DFT results

mono-F-terminated Si(100)-(2×1) (one F bonded to each dimer atom), etch step (*Ge)(*Si)(*SiF)SiF + HF(g) → (*Ge)(*Si)SiF2 + *SiHF (HF breaking the Si-Si dimer bond; Ge in place of one of the site's Si neighbours), 1.18 nm² cell by RPBE//r2SCAN+rVV10 (remark: r2SCAN+rVV10 missed its lab check on barriers) => activation energy from the adsorbed state 1.50 eV, transition-state energy relative to the separated reactants 1.50 eV, reverse barrier 2.41 eV
amorphous SiO2 with 4.1 OH per nm², reaction OH* + CF3COOH → O2CCF3* + H2O (surface group's replacement), 1.45 nm² cell by ωB97M-V//r2SCAN+rVV10 with a CCSD(T) cluster correction (remark: not checked against measurements; one patch of a glass that a learned potential made) => activation energy from the adsorbed state 1.26 eV, transition-state energy relative to the separated reactants 0.27 eV, reverse activation barrier measured from the adsorbed final state 0.72 eV
Si0.5Ge0.5(100)-(2×1), with one Cl on each dimer atom, reaction SiH4 → SiH3* + H* (opening one of the surface's Si-Ge bonds), 1.22 nm² cell by HSE06-D3(BJ)//r2SCAN+rVV10 (remark: r2SCAN+rVV10 missed its lab check on barriers; one random arrangement of the alloy) => activation barrier from the adsorbed state 1.91 eV, transition-state energy relative to the separated reactants 1.73 eV